r²SCAN run on amorphous phase of In-Ga-Zn-O with 1:1:4 cation stoichiometry, Zn atom (neighbours O at 1.97, 2.00 and 2.00 Å; H at 1.67 Å; nearest metal Zn at 3.02 Å; 1.67 Å from the defect) at an O vacancy holding two H (charge 0; as two H on metals; the missing O was bonded to 2 In and 2 Zn; nearest metals In at 2.0 Å, Zn at 2.1 Å, Zn at 2.2 Å, In at 2.9 Å and Ga at 3.1 Å) (remark: not checked against measurements; a learned potential made the glass; with the core hole its sign may differ) finished: initial-state Zn 1s core-level shift (CLS) from the mean Zn binding energy in the defect-free film = 0.61 eV, initial-state Zn 1s core-level binding energy shift relative to the same atom in the defect-free structure = 0.28 eV
r²SCAN run on amorphous Ga-Zn oxide (Ga:Zn = 1:5), Zn atom (bonded to 5 O; 3.78 Å from the defect) at an O vacancy holding two H (charge 0; as two H on metals; the missing O was bonded to 4 Zn; nearest metals Zn at 2.0 Å, Zn at 2.1 Å, Zn at 2.4 Å, Zn at 2.8 Å and Zn at 2.9 Å) (remark: not checked against measurements; a learned potential made the glass; includes a lasting rearrangement of the glass; with the core hole its sign may differ) finished: initial-state Zn 1s core-level shift (CLS) from the mean Zn binding energy in the defect-free film = -0.17 eV, initial-state Zn 1s core-level binding energy shift relative to the same atom in the defect-free structure = 0.21 eV
r²SCAN run on amorphous phase of In-Ga-Zn-O with 5:1:3 cation stoichiometry, Zn atom (bonded to 4 O; 3.45 Å from the defect) at an O vacancy holding two H (charge 0; as two H on metals; the missing O was bonded to 2 In, 1 Ga and 1 Zn; nearest metals Zn at 2.1 Å, Ga at 2.1 Å, In at 2.2 Å, In at 2.3 Å and In at 3.4 Å) (remark: not checked against measurements; a learned potential made the glass; with the core hole its sign may differ) finished: initial-state Zn 1s core-level shift (CLS) from the mean Zn binding energy in the defect-free film = 0.34 eV, initial-state Zn 1s core-level binding energy shift relative to the same atom in the defect-free structure = 0.00 eV
r²SCAN run on amorphous In-Ga-Zn oxide (In:Ga:Zn = 5:1:6), Zn atom (bonded to 5 O; 3.65 Å from the defect) at interstitial H (charge -1; as H on metal; nearest metals Zn at 1.7 Å, Zn at 1.8 Å, Zn at 2.9 Å, Zn at 2.9 Å and In at 3.1 Å) (remark: not checked against measurements; a learned potential made the glass; usually not the lowest form at this charge; without the cell's charged background, about 0.2 eV higher per unit of positive charge; with the core hole its sign may differ) finished: initial-state Zn 1s core-level shift (CLS) from the mean Zn binding energy in the defect-free film = -0.09 eV, initial-state Zn 1s core-level binding energy shift relative to the same atom in the defect-free structure = 0.05 eV
r²SCAN run on amorphous In-Zn mixed oxide with a molar In-to-Zn ratio of 1:1, Zn atom (bonded to 4 O; 3.54 Å from the defect) at interstitial H (charge -1; as a hydroxyl; nearest metals Zn at 2.5 Å, Zn at 2.5 Å, In at 2.6 Å, In at 2.9 Å and In at 3.1 Å) (remark: not checked against measurements; a learned potential made the glass; it may ionize in a larger cell; metals trap two of the electrons, and in HSE06 such forms are almost never as stable as charge +1; includes a lasting rearrangement of the glass; without the cell's charged background, about 0.2 eV higher per unit of positive charge; with the core hole its sign may differ) finished: initial-state Zn 1s core-level shift (CLS) from the mean Zn binding energy in the defect-free film = 0.07 eV, initial-state Zn 1s core-level binding energy shift relative to the same atom in the defect-free structure = -0.01 eV
r²SCAN run on amorphous phase of In-Ga-Zn-O with 2:1:3 cation stoichiometry, Zn atom (bonded to 4 O; 2.48 Å from the defect) at interstitial H (charge -1; as H on metal; nearest metals In at 1.8 Å, Zn at 2.4 Å, Zn at 2.5 Å, In at 2.8 Å and Zn at 3.0 Å) (remark: not checked against measurements; a learned potential made the glass; usually not the lowest form at this charge; without the cell's charged background, about 0.2 eV higher per unit of positive charge; with the core hole its sign may differ) finished: initial-state Zn 1s core-level shift (CLS) from the mean Zn binding energy in the defect-free film = 0.08 eV, initial-state Zn 1s core-level binding energy shift relative to the same atom in the defect-free structure = -0.06 eV
r²SCAN run on a-InGaZnO4 at a low density of 5.24 g/cm³, Zn atom (bonded to 4 O; 3.02 Å from the defect) at an O vacancy with one H 2.1 Å away (charge -1; as H on metal; the missing O was bonded to 2 Ga and 1 Zn; the metals nearest to the vacant site are Ga at 1.4 Å, Ga at 1.4 Å, Zn at 1.9 Å, Ga at 3.8 Å and In at 3.8 Å) (remark: not checked against measurements; a learned potential made the glass; metals trap two of the electrons, and in HSE06 such forms are almost never as stable as charge +1; without the cell's charged background, about 0.2 eV higher per unit of positive charge; with the core hole its sign may differ) finished: initial-state Zn 1s core-level shift (CLS) from the mean Zn binding energy in the defect-free film = 0.03 eV, initial-state Zn 1s core-level binding energy shift relative to the same atom in the defect-free structure = -0.09 eV
r²SCAN run on amorphous In-Ga-Zn oxide (In:Ga:Zn = 4:1:1), Zn atom (bonded to 5 O; 3.38 Å from the defect) at interstitial H (charge +1; as a hydroxyl; nearest metals In at 2.5 Å, Zn at 2.5 Å, In at 2.6 Å, In at 2.8 Å and In at 3.0 Å) (remark: not checked against measurements; a learned potential made the glass; without the cell's charged background, about 0.2 eV higher per unit of positive charge; with the core hole its sign may differ) finished: initial-state Zn 1s core-level shift (CLS) from the mean Zn binding energy in the defect-free film = -0.40 eV, initial-state Zn 1s core-level binding energy shift relative to the same atom in the defect-free structure = -0.01 eV
r²SCAN run on amorphous phase of In-Ga-Zn-O with 2:3:1 cation stoichiometry, Zn atom (bonded to 4 O; 3.57 Å from the defect) at an O vacancy holding two H (charge +2; as one H on metal and a hydroxyl; the missing O was bonded to 1 In and 2 Ga; nearest metals Ga at 1.9 Å, In at 1.9 Å, Ga at 3.1 Å, Ga at 3.2 Å and Ga at 3.6 Å) (remark: not checked against measurements; a learned potential made the glass; includes a lasting rearrangement of the glass; without the cell's charged background, about 0.2 eV higher per unit of positive charge; with the core hole its sign may differ) finished: initial-state Zn 1s core-level shift (CLS) from the mean Zn binding energy in the defect-free film = -0.27 eV, initial-state Zn 1s core-level binding energy shift relative to the same atom in the defect-free structure = -0.19 eV
r²SCAN run on amorphous In-Zn mixed oxide with a molar In-to-Zn ratio of 1:5, Zn atom (bonded to 4 O; 2.50 Å from the defect) at an O vacancy holding two H (charge +2; as one H on metal and a hydroxyl; the missing O was bonded to 2 In and 2 Zn; nearest metals Zn at 1.8 Å, In at 2.4 Å, In at 2.4 Å, Zn at 2.8 Å and Zn at 3.6 Å) (remark: not checked against measurements; a learned potential made the glass; without the cell's charged background, about 0.2 eV higher per unit of positive charge; with the core hole its sign may differ) finished: initial-state Zn 1s core-level shift (CLS) from the mean Zn binding energy in the defect-free film = 0.26 eV, initial-state Zn 1s core-level binding energy shift relative to the same atom in the defect-free structure = 0.45 eV
r²SCAN run on amorphous In-Zn mixed oxide with a molar In-to-Zn ratio of 1:3, Zn atom (bonded to 4 O; 3.49 Å from the defect) at an O vacancy with one H 3.5 Å away (charge -1; as H on metal; the missing O was bonded to 1 In and 3 Zn; the metals nearest to the vacant site are Zn at 1.5 Å, Zn at 2.0 Å, Zn at 2.1 Å, In at 2.1 Å and In at 3.5 Å) (remark: not checked against measurements; a learned potential made the glass; it may ionize in a larger cell; metals trap two of the electrons, and in HSE06 such forms are almost never as stable as charge +1; without the cell's charged background, about 0.2 eV higher per unit of positive charge; with the core hole its sign may differ) finished: initial-state Zn 1s core-level shift (CLS) from the mean Zn binding energy in the defect-free film = -0.23 eV, initial-state Zn 1s core-level binding energy shift relative to the same atom in the defect-free structure = -0.02 eV
r²SCAN run on amorphous phase of In-Ga-Zn-O with 4:2:3 cation stoichiometry, Zn atom (bonded to 5 O; to 4 O without the defect; 2.70 Å from the defect) at interstitial H (charge -1; as H on metal; nearest metals Zn at 1.6 Å, In at 2.0 Å, Zn at 2.7 Å, Zn at 2.8 Å and Zn at 3.1 Å) (remark: not checked against measurements; a learned potential made the glass; usually not the lowest form at this charge; includes a lasting rearrangement of the glass; without the cell's charged background, about 0.2 eV higher per unit of positive charge; with the core hole its sign may differ) finished: initial-state Zn 1s core-level shift (CLS) from the mean Zn binding energy in the defect-free film = -0.12 eV, initial-state Zn 1s core-level binding energy shift relative to the same atom in the defect-free structure = -0.29 eV
r²SCAN run on amorphous phase of In-Ga-Zn-O with 3:1:2 cation stoichiometry, Zn atom (bonded to 4 O and 1 H; to 4 O without the defect; 1.90 Å from the defect) at two interstitial H from a split H2 (charge 0; as one H on metal and a hydroxyl; the metals nearest to either H are Zn at 1.6 Å, Zn at 1.9 Å, Ga at 2.3 Å, Zn at 2.5 Å and In at 2.7 Å) (remark: not checked against measurements; a learned potential made the glass; includes a lasting rearrangement of the glass; with the core hole its sign may differ) finished: initial-state Zn 1s core-level shift (CLS) from the mean Zn binding energy in the defect-free film = 0.26 eV, initial-state Zn 1s core-level binding energy shift relative to the same atom in the defect-free structure = 0.11 eV
r²SCAN run on amorphous phase of In-Ga-Zn-O with 1:3:6 cation stoichiometry, Zn atom (bonded to 5 O; 2.70 Å from the defect) at an O vacancy with one H 2.9 Å away (charge -1; as H on metal; the missing O was bonded to 1 Ga and 2 Zn; the metals nearest to the vacant site are Ga at 1.5 Å, Zn at 1.7 Å, Zn at 1.8 Å, Zn at 2.7 Å and Ga at 3.3 Å) (remark: not checked against measurements; a learned potential made the glass; metals trap two of the electrons, and in HSE06 such forms are almost never as stable as charge +1; without the cell's charged background, about 0.2 eV higher per unit of positive charge; with the core hole its sign may differ) finished: initial-state Zn 1s core-level shift (CLS) from the mean Zn binding energy in the defect-free film = -0.23 eV, initial-state Zn 1s core-level binding energy shift relative to the same atom in the defect-free structure = 0.21 eV
r²SCAN run on amorphous phase of In-Ga-Zn-O with 1:3:2 cation stoichiometry, Zn atom (bonded to 4 O; 3.45 Å from the defect) at interstitial H (charge -1; as H on metal; nearest metals Ga at 1.6 Å, Zn at 1.8 Å, Ga at 3.1 Å, In at 3.2 Å and Ga at 3.3 Å) (remark: not checked against measurements; a learned potential made the glass; usually not the lowest form at this charge; without the cell's charged background, about 0.2 eV higher per unit of positive charge; with the core hole its sign may differ) finished: initial-state Zn 1s core-level shift (CLS) from the mean Zn binding energy in the defect-free film = 0.28 eV, initial-state Zn 1s core-level binding energy shift relative to the same atom in the defect-free structure = -0.05 eV
r²SCAN run on amorphous In-Ga-Zn oxide (In:Ga:Zn = 1:1:2), Zn atom (bonded to 3 O and 1 H; to 4 O without the defect; 1.92 Å from the defect) at an O vacancy holding one H (charge +1; as H on metal; the missing O was bonded to 2 Ga and 1 Zn; nearest metals Ga at 1.8 Å, Zn at 2.2 Å, Ga at 2.9 Å, Zn at 3.1 Å and Zn at 3.2 Å) (remark: not checked against measurements; a learned potential made the glass; includes a lasting rearrangement of the glass; without the cell's charged background, about 0.2 eV higher per unit of positive charge; with the core hole its sign may differ) finished: initial-state Zn 1s core-level shift (CLS) from the mean Zn binding energy in the defect-free film = 0.51 eV, initial-state Zn 1s core-level binding energy shift relative to the same atom in the defect-free structure = 0.95 eV